Computed values

formula & symmetry & functional & result \\
\hline
Nb-Mn-Mg compound NbMn$_{4}$Mg & F$\bar{4}$3m, cubic & HSE06 & wavenumber of the lowest-lying optical phonon at the Brillouin zone centre (negative if imaginary) -45.39 1/cm \\
Ti-Ru compound TiRu$_{3}$ & Pm$\bar{3}$m, cubic & HSE06 & wavenumber of the lowest-lying optical phonon at the Brillouin zone centre (negative if imaginary) 115.0 1/cm \\
strontium zinc oxide (Sr$_{3}$ZnO$_{4}$) & I$\bar{4}$2m, tetragonal & PBEsol & wavenumber of the lowest-lying optical phonon at the Brillouin zone centre (negative if imaginary) 107.6 1/cm; ⟨ε$_{∞}$⟩ 4.027; zero-frequency electronic refractive index (directional average) 2.007; linear birefringence (e-ray index minus o-ray index) -0.100 \\
magnesium gold phosphide (MgAuP) & P4/nmm, tetragonal & PET-OMAD-S (machine-learned potential) & wavenumber of the lowest-lying optical phonon at the Brillouin zone centre (negative if imaginary) -66.58 1/cm \\